DFT results

PBEsol gives CrSbF6 (R-3) a lowest optical phonon at the zone centre (negative if imaginary) of 91.09 cm⁻¹. PET-OMat-S (machine-learned potential) predicts that ZrMoN (#157) has a lowest optical phonon at the zone centre (negative if imaginary) of 120.2 cm⁻¹. PBEsol gives Cd2Cu4S3Se3 (#156) a lowest optical phonon at the zone centre (negative if imaginary) of 23.12 cm⁻¹. PBEsol predicts that Sr4SnSe5 (R-3m) has a lowest optical phonon at the zone centre (negative if imaginary) of 40.45 cm⁻¹, a mean electronic relative permittivity of 6.855 and a long-wavelength refractive index (mean over directions) of 2.618. PET-OMAD-S (machine-learned potential) gives NaBrF2 (#194) (at a pressure of 12 GPa) a lowest optical phonon at the zone centre (negative if imaginary) of -83.17 cm⁻¹. HSE06 gives WPt2Ni (#47) a lowest optical phonon at the zone centre (negative if imaginary) of 98.94 cm⁻¹. GFN1-xTB (tight binding) gives AlGa3P2As2 (#156) (at a pressure of 4 GPa) a lowest optical phonon at the zone centre (negative if imaginary) of 41.44 cm⁻¹. PBEsol gives PbSnO3 (lead metastannate) (#160) a lowest optical phonon at the zone centre (negative if imaginary) of 63.39 cm⁻¹, a mean electronic relative permittivity of 5.827, a long-wavelength refractive index (mean over directions) of 2.414 and a birefringence (extraordinary less ordinary index) of -0.034.